Calculated properties

We ran hybrid DFT (HSE06) on the cadmium lead arsenide CdPbAs2 [Ama2] (remark: doubtful: it includes the strain energy of another functional's geometry) and found that its energy of formation is 0.0 eV per atom.
When TaSn2S6 [C2/m] is calculated with r²SCAN+D3(BJ), the density of states within about 0.2 eV of the Fermi level is 0.179 states/eV per atom, the shear modulus (Hill average) is 23.90 GPa, the Young's modulus (Hill average) is 58.99 GPa and the Poisson's ratio (Hill average) is 0.234.
We ran DFT (PBEsol) on Heusler InCo2Fe and found that its bulk modulus is 186 GPa.
We ran hybrid DFT (HSE06) on intermetallic Nb3Ru5Ni4 [Pmmm] (-3% biaxial strain parallel to (100), zero out-of-plane strain) and found that its calculated band gap is 0.0 eV.
When intermetallic CuAg7 [Fm-3m] is calculated with EAM (force field), the lowest optical phonon at the zone centre (negative if imaginary) is 58.39 cm⁻¹.
When the nickel chromium antimonide NiCrSb2 [P6_3/mmc] is calculated with MACE-MPA-0 (machine-learned potential) (remark: not the ground state; without LO-TO splitting), the top optical phonon is 176 cm⁻¹.
When the barium chromium niobium oxide Ba2CrNbO6 [Fm-3m] (ε = +1.6% along [111], all other strain components zero) is calculated with hybrid DFT (HSE06) (remark: not the ground state), the net moment is 0.3 μB per atom.
When CuAsS4 [C2/m] is calculated with r²SCAN+D3(BJ), the density of states within about 0.2 eV of the Fermi level is 0.225 states/eV per atom.
We ran DFT (PBEsol) on the strontium palladium chloride SrPdCl6 [R-3] and found that its lowest optical phonon at the zone centre (negative if imaginary) is 74.40 cm⁻¹.
When intermetallic Co6In5Al [Cmmm] is calculated with DFT (r2SCAN), the net moment is 0.4 μB per atom.
We ran DFT (r2SCAN) on intermetallic V4Mo3 [I4/mmm] and found that its density is 8.195 g/cm³, its mean distance to the nearest neighbour is 2.636 Å, its lattice constant a is 3.057 Å, its lattice constant c is 21.32 Å and its mean distance from the Mo site to its first shell of neighbours is 2.790 Å.
We ran r²SCAN+D3(BJ) on TiMo3S6Te2 [P3m1] and found that its density of states within about 0.4 eV of the Fermi level is 0.215 states/eV per atom.